Calculated properties

| compound | symmetry | case | functional | remark | result |
|---|---|---|---|---|---|
| Si-I | - | Sn–C defect pair (Sn_{Si}–C_{Si}), in its lowest form at each charge | hybrid DFT (HSE06) | - | lowest eigenvalue of the elastic dipole tensor in charge state 0 (positive for lattice expansion) -8.5 eV; intermediate eigenvalue of the elastic dipole tensor in charge state 0 (positive for lattice expansion) -8.5 eV; maximum eigenvalue of the elastic dipole tensor Pij for q = 0 (positive = expansive) -6.4 eV |
| β-Si3N4 | - | Be interstitial defect (Be_{i}), in the lowest form on its migration path | hybrid DFT (HSE06) | a rival form or path lies close; not checked against measurements | min eig(Pij), elastic dipole tensor, q = +2, EF − E_VBM = 0 (positive for expansion) 3.2 eV; middle eigenvalue of the elastic dipole tensor, charge state +2, EF at the valence band maximum (positive for lattice expansion) 10.0 eV; P_max(q = +2, EF = E_VBM), largest eigenvalue of the elastic dipole tensor (positive = expansion) 10.5 eV |
| monoclinic ZrO2 | P21/c | S-for-O substitution (S_{O}), in its lowest form at each charge | DFT (r2SCAN) | not checked against measurements | min eig(Pij), elastic dipole tensor, q = +2, EF − E_VBM = 0 (positive for expansion) 4.2 eV; middle eigenvalue of the elastic dipole tensor, charge state +2, EF at the valence band maximum (positive for lattice expansion) 10.2 eV; P_max(q = +2, EF = E_VBM), largest eigenvalue of the elastic dipole tensor (positive = expansion) 17.3 eV |
| wurtzite AlN | P63mc | As on N's site, in its lowest form at each charge | hybrid DFT (HSE06) | the spin is unsure; not checked against measurements | min eig(Pij), elastic dipole tensor, q = +2, EF − E_VBM = 0 (positive for expansion) 13.5 eV; middle eigenvalue of the elastic dipole tensor, charge state +2, EF at the valence band maximum (positive for lattice expansion) 20.8 eV; P_max(q = +2, EF = E_VBM), largest eigenvalue of the elastic dipole tensor (positive = expansion) 27.6 eV |